Calculated properties

niobium diboride (NbB2) [P6/mmm], interstitial Ir diffusion / DFT (r2SCAN) / magnetic moment of Ir (in the lowest state): 0 μB / relaxation volume (in the lowest state): 25.1 Å³ / shortest Ir-B distance (in the lowest state): 2.00 Å
TiAl [P4/mmm], free-standing 0.93 nm diameter [110] nanowire, indices of the four-atom cell, 12 atoms per repeat, as Al6Ti6, 300 K, current along the wire / RPBE on rescaled r²SCAN geometries (remark: not checked against measurements; a lower magnetic state may have been missed) / ballistic conductance: 3.50 G₀ / ballistic conductance per cross-sectional area: 0.387 ×10¹⁵ S/m² / ratio to the bulk's ballistic conductance per area: 0.459 / ratio to the bulk's conductivity (at the same constant relaxation time): 0.184 / share of the ballistic conductance in the better-conducting spin channel: 50 %
amorphous oxide of In and Zn in the atomic ratio 2:1, Zn atom (bonded to 4 O; 2.46 Å from the defect) at interstitial H (charge +1; as a hydroxyl; nearest metals Zn at 2.4 Å, Zn at 2.5 Å, Zn at 2.5 Å, In at 2.8 Å and Zn at 2.9 Å) / LAK on r²SCAN geometries (remark: such values missed their lab check; a learned potential made the glass; the sign means little, as η is near 1) / quadrupole coupling C_Q of ⁶⁷Zn: 14.3 MHz
Si30B8O72 model of borosilicate glass with four B for every 15 Si, one NH3 molecule, lowest-energy interstitial site of one cell, centre 2.13 Å from the nearest pristine host atom, shortest contact with the host N···B 1.66 Å / r²SCAN+rVV10 (remark: not checked against measurements; the glass is a bond-switching model) / solution energy (from the free gas, negative if bound): -1.05 eV / zero-point correction to the solution energy: 0.18 eV
GaAs(110) slab, initially bare, with Cl surface coverage of 13.3 atoms per square nanometre, reaction 1/2 Cl2(g) → Cl(surface), surface area of 1.35 nm² per cell / rev-vdW-DF2//r²SCAN+rVV10 (remark: r2SCAN+rVV10 missed its lab check on metals; a rebuilt layer, which a real surface needn't reach) / mean reaction energy (from zero up to this coverage): -1.53 eV / mean reaction energy (from 11.8 per nm² up to this coverage): -1.30 eV
hydrolytic cleavage of the silicon–oxygen bond of the SiO2 model compound Si(OH)2F-OSiH3 by H2O in an aqueous medium, associative mechanism, in pure water, 6 extra water molecules treated explicitly / ωB97M-V/C-PCM//B3LYP-D4 (remark: this method missed its lab check) / Gibbs energy barrier at 25 °C (largest rise from the reactants or any minimum reached first): 54.8 kJ/mol / log10 of the Eyring rate per bond in s⁻¹ (25 °C, in pure water): 3.2
amorphous phase of In-Ga-Zn-O with 5:1:6 cation stoichiometry, Ga atom (with a share of the trapped electrons; neighbours O at 1.91, 1.93 and 1.98 Å; nearest metal Zn at 2.42 Å; 1.71 Å from the defect) at an O vacancy with one H 2.0 Å away (charge -1; as H on metal; the missing O was bonded to 1 In, 1 Ga and 1 Zn; the metals nearest to the vacant site are Zn at 1.6 Å, Ga at 1.7 Å, In at 2.3 Å, Zn at 3.4 Å and In at 3.4 Å) / r²SCAN ΔSCF (remark: not checked against measurements; a learned potential made the glass; it may ionize in a larger cell; metals trap two of the electrons, and in HSE06 such forms are almost never as stable as charge +1; without the cell's charged background, about 0.2 eV higher per unit of positive charge) / core-level Ga 2p binding-energy shift (relative to its element's mean in the defect-free film): -0.86 eV
titanium disilicide (TiSi2) [Cmcm], isolated 1.14 nm thick (110) slab, 20-layer slab, Si-terminated on both sides, outermost Si–Si interlayer spacing 0.40 Å before relaxation, transport along [1-10] at 300 K / DFT (r2SCAN) (remark: not checked against measurements) / ballistic conductance per width (Fermi level shifted by -0.2 eV): 2.97 G₀/nm / ballistic conductance per width (Fermi level shifted by -0.1 eV): 2.85 G₀/nm / ballistic conductance per width (Fermi level shifted by +0.1 eV): 4.00 G₀/nm / ballistic conductance per width (Fermi level shifted by +0.2 eV): 3.35 G₀/nm
transition state for the gas-phase ligand-exchange reaction SiBr4 + SiCl4 → SiBr3Cl + SiBrCl3, reaction path with spin multiplicity 1 / ωB97X-D3(BJ) / Si-Br distance (breaking bond): 2.37 Å / Si-Br Mayer bond order (breaking bond): 0.79 / Si-Cl distance (breaking bond): 2.38 Å / Si-Cl Mayer bond order (breaking bond): 0.64 / Si-Cl distance (forming bond): 2.39 Å / Si-Cl Mayer bond order (forming bond): 0.63
hydroxylated (0001) slab of hexagonal La2O3 (OH coverage: 10.0 nm⁻²), surface O atom (bonded to H and 2 La; accepting an H bond from O, donating an H bond to Cl; level with the adsorbate-free surface's top heavy atom) beside reacted SiHCl3 (split into Cl2HSi (on O) and Cl (on La)), adsorbed at a surface density of 0.83 × 10¹⁴ per cm² / HSE06 ΔSCF on r²SCAN+rVV10 geometries (remark: its lab check passed, but had no case like this; one of several forms of this termination; the surface is metastable, as it has a lower form; other products may be lower; a little less sure, as it converged slowly) / core-level O 1s binding energy (from the vacuum level of the adsorbate-free surface, calibrated to one measured line): 534.50 eV
gaseous AsHMe2, name: dimethylarsine / G0W0@ωB97X-D3(BJ)//ωB97X-D3(BJ) / binding energy of occupied level 1 (counted from the highest, with levels of like energy grouped): 9.2 eV / binding energy of occupied level 2 (counted from the highest, with levels of like energy grouped): 11.4 eV / binding energy of occupied level 3 (counted from the highest, with levels of like energy grouped): 11.8 eV / binding energy of occupied level 4 (counted from the highest, with levels of like energy grouped): 14.2 eV / binding energy of occupied level 5 (counted from the highest, with levels of like energy grouped): 14.8 eV / binding energy of occupied level 6 (counted from the highest, with levels of like energy grouped): 18.5 eV
diamond cubic silicon, V_Si-Se_Si complex, energetically preferred configuration in each charge state / hybrid DFT (HSE06) (remark: the spin is unsure) / change in formation energy at a hydrostatic volume change of -1.5% (charge 0): -107 meV / change in formation energy at a hydrostatic volume change of +1.5% (charge 0): 80 meV / change in formation energy at -2% biaxial strain in the (001) plane in the most favourable orientation (charge 0): -250 meV / change in formation energy at +2% biaxial strain in the (001) plane in the most favourable orientation (charge 0): 76 meV / change in formation energy at -1% strain under uniaxial stress along [110] in the most favourable orientation (charge 0): -81 meV / change in formation energy at +1% strain under uniaxial stress along [110] in the most favourable orientation (charge 0): -3 meV
cleavage of Ta(CH3)3Cl2* into Ta(CH3)3Cl* + Cl* on an Al3Ta(110) slab terminated by Al and pre-covered by 5.0 C2H5 per nm², in-plane cell area 1.4 nm² / harmonic transition-state theory on r²SCAN+rVV10//rev-vdW-DF2 (remark: the same calculation in rev-vdW-DF2 missed its lab check on clean surfaces' barriers; the barrier may be too high, as the path starts above the reactants' lowest state; the layer rearranges into a higher form than its reference, and a lower one may exist; may be too fast, as any rise to the separated fragments isn't counted) / log10 of the forward rate constant in s⁻¹ (200 °C): 2.6 / log10 of the forward rate constant in s⁻¹ (300 °C): 4.6 / log10 of the forward rate constant in s⁻¹ (400 °C): 5.9 / log10 of the reaction probability per collision from the gas (300 °C, if the layer doesn't block it): -8.9
a-HfOF2, reaction Hf* + 4 F* + 2 HNMe2(g) → Hf vacancy + HfF2(NMe2)2(g) + 2 HF(g) at a top Hf atom (originally bonded to 6 F), surface area of 1.39 nm² per cell / r²SCAN+rVV10 (remark: this method missed its lab check on which materials etch; one site of one small amorphous model) / overall reaction energy per atom removed: 5.21 eV
Ag [Fm-3m], Ru migration by the vacancy mechanism, on Ag's site, paired with a vacancy of Ag / RPBE on r²SCAN geometries / magnetic moment of Ru (in the lowest state): 1.31 μB
a-Ga2O3, O atom (bonded to 3 Ga; 2.89 Å from the defect) (the higher in coupling of 2 such) at an O vacancy holding one H (charge +1; as H on metal; the missing O was bonded to 3 Ga; nearest metals Ga at 1.7 Å, Ga at 1.9 Å, Ga at 2.8 Å, Ga at 2.9 Å and Ga at 3.2 Å) / LAK on r²SCAN geometries (remark: such values missed their lab check; a learned potential made the glass) / quadrupole coupling C_Q of ¹⁷O: 5.99 MHz
Hf0.5Zr0.5O2:Y,F (antipolar Pbca, Y = 12.5% of cations, F = 6.25% of anions), stress-free, Hf14Zr14Y4O60F4 SQS supercell, one configuration / HSE06 on r²SCAN+rVV10 geometries (remark: not checked against measurements) / energy relative to the polar Pca21 phase: -5.9 meV per formula unit
zinc blende cadmium telluride [F-43m], point defect Ta_Cd, spin state with total moment 0 μB for defect charge +3 and 1 μB for defect charge +2 / DD-r²SCAN (remark: such values missed their lab check) / emission width at 0 K (electron capture at charge +3): 0.15 eV
Sc2O3 (amorphous), one Ne atom, most stable site in a single supercell, center 1.94 Å from the nearest unperturbed host atom, shortest guest–host distance d(Ne–O) = 2.42 Å, static / r²SCAN+rVV10 (remark: a learned potential made the glass; bonds of the glass change) / Bader charge of Ne: -0.06 e / largest displacement of an atom of the glass: 0.51 Å / strain energy of the glass: 0.24 eV
gas-phase reaction Hf(CH3)2Cp2 + SiH(NH2)3 → HfH(CH3)2Cp + Si(NH2)3(cyclo[CHCHCHCHCH]), second reactant: a molecular model of a hydride on nitride; surface modeled: silicon nitride / ωB97X-D3(BJ) / Hf-C distance (reacting bond in the first reactant): 2.50 Å / Hf-C Mayer bond order (reacting bond in the first reactant): 1.67 / Hirshfeld charge on the Hf in the first reactant: 0.53 e / Si-H distance (reacting bond in the second reactant): 1.49 Å / Si-H Mayer bond order (reacting bond in the second reactant): 0.95 / Hirshfeld charge on the Si in the second reactant: 0.42 e
amorphous oxide of In and Zn in the atomic ratio 1:2, H atom (neighbours In at 1.84 Å (which has 5 O), Zn at 1.87 Å (4 O); nearest O at 2.45 and 2.80 Å) at an O vacancy holding one H (charge +1; as H on metal; the missing O was bonded to 3 In and 2 Zn; nearest metals Zn at 1.9 Å, In at 2.1 Å, In at 2.5 Å, In at 2.7 Å and Zn at 2.7 Å) / HSE06 on r²SCAN geometries (remark: such values missed their lab check, which had only other elements; a learned potential made the glass) / quadrupole coupling C_Q of ²H: 0.047 MHz / field-gradient asymmetry η: 0.48
OsAl [Pm-3m], solute In atoms, rich limits from the elemental reference phases or the onset of spontaneous vacancy formation, neglecting secondary compound phases / optB86b-vdW on r²SCAN geometries (remark: the same calculation in r2SCAN missed its lab check; this route is in doubt) / equilibrium activation energy of diffusion by Os vacancies, from its most stable site (Os-rich): 4.08 eV / equilibrium activation energy of diffusion by Al vacancies, from its most stable site (Os-rich): 6.14 eV / equilibrium activation energy of diffusion by Os vacancies, from its most stable site (Al-rich): 3.34 eV / equilibrium activation energy of diffusion by Al vacancies, from its most stable site (Al-rich): 8.35 eV
α-cristobalite SiO2(101) surface with 4.9 single silanol groups per nm², band of the O-H stretch of weakly hydrogen-bonded OH bonded to Si (the lower in wavenumber of 2 such; 2 modes per cell) at the reacting site after the step Zn-O-H* + HfCl4 → Zn-O-HfCl3* + HCl (earlier: ZnMe2 binds at O-H and loses Me as CH4, then H2O replaces the grafted group's Me with OH, releasing CH4), in-plane cell area of 1.6 nm² / rev-vdW-DF2 (remark: the product may have lower forms) / mean length of the stretching bonds: 0.979 Å
gas-phase ligand exchange between Hf(N(CH3)2)4 and SiH2Cl2 yielding Hf(N(CH3)2)3(SiHCl2) and HN(CH3)2 / PBE0-D3(BJ)//ωB97X-D3(BJ) (remark: not checked against measurements; part of the path wasn't followed, so the barrier may be higher) / transition-state enthalpy at 298 K (relative to the separated reactants, singlet path, step 1 of 2): 46.6 kJ/mol
alpha-Al2O3 [R-3c], La on Al's site next to Mg on Al's site, in its lowest form at each charge / DD-r²SCAN (remark: not checked against measurements) / transition level above valence band (0/-1): 2.46 eV / pressure coefficient of the transition level's height above the valence band (0/-1): 3 meV/GPa / pressure coefficient of the transition level's depth below the conduction band (0/-1): 47 meV/GPa
gas-phase dissociative ionization e⁻ + SeH(NHtBu) → Se(NHtBu) + H⁺ + 2 e⁻ / CCSD(T)//ωB97X-D3(BJ) (remark: not checked against measurements) / thermochemical threshold energy at 0 K: 16.36 eV
gas-phase dissociative ionization e⁻ + TiCl3(dmp) → TiCl3⁺ + dmp + 2 e⁻, dmp: 3-dimethylaminopropyl / ωB97M-V//ωB97X-D3(BJ) (remark: not checked against measurements) / thermochemical threshold energy at 0 K: 11.83 eV
purple plague (AuAl2) [Fm-3m], vacancy-mediated migration of K, on the Al sublattice, in a pair with one Al vacancy / optB86b-vdW on r²SCAN geometries (remark: not checked against measurements; may not be converged with the cell's size) / solute-vacancy binding energy (positive if they attract): 1.33 eV
3C-SiC [F-43m], W on Si's site, neutral, 2 unpaired electrons, 1e20 defects/cm³ / HSE06 (partly with r²SCAN force constants) + T-matrix and Boltzmann transport (remark: the same calculation in r2SCAN missed its lab check; leaves out scattering by the defect's spin or reorientation; from a small supercell, whose images affect the defect strongly) / mean phonon-defect scattering rate from the force-constant change alone (2 THz): 0.11 ns⁻¹ / mean phonon-defect scattering rate from the force-constant change alone (3 THz): 0.62 ns⁻¹ / mean phonon-defect scattering rate from the force-constant change alone (4 THz): 2.5 ns⁻¹ / mean phonon-defect scattering rate from the force-constant change alone (6 THz): 99 ns⁻¹ / mean phonon-defect scattering rate from the force-constant change alone (8 THz): 120 ns⁻¹ / mean phonon-defect scattering rate from the force-constant change alone (12 THz): 54 ns⁻¹
fluorinated monoclinic HfO2(-111), with 18.3 F per nm², reaction Hf(OiPr)2* + F* + iPrOH(g) → Hf(OiPr)3* + HF(g) at a top Hf atom (originally bonded to 6 F; already out on the surface, 6.3 Å from its lattice site), in a rebuilt form of the surface, 1.31 nm² cell / r²SCAN+rVV10 (remark: not checked against measurements; includes a rearrangement of the surface; the surface has many rebuilt forms, and lower ones may exist; the surface is metastable, as it has a lower form) / reaction energy of the ligand's uptake: 0.10 eV
S diffusing along the (11-22)[1-100] STGB of hcp Ru / RPBE (remark: the same calculation in r2SCAN missed its lab check) / migration barrier of the pair of substitutional S and a vacancy on Ru sites (along [1-100]): 2.21 eV / migration barrier of the pair of substitutional S and a vacancy on Ru sites (along [11-2-3]): 1.85 eV / migration barrier of the S interstitial or interstitialcy (along [1-100]): 2.36 eV / migration barrier of the S interstitial or interstitialcy (along [11-2-3]): 1.78 eV
the reaction CH3C(C)O* → CH3CC* + O* on Si-terminated MnP-type RhSi(011) (axes b < a < c) precovered with 15.2 Si per nm², 1.58 nm² cell / harmonic transition-state theory on r²SCAN+rVV10//rev-vdW-DF2 (remark: the same calculation in rev-vdW-DF2 missed its lab check on clean surfaces' barriers; the barrier may be too high, as the path starts above the reactants' lowest state; the surface itself rearranges) / log10 of the backward rate constant in s⁻¹ (300 °C, per site at unit coverages): -3.7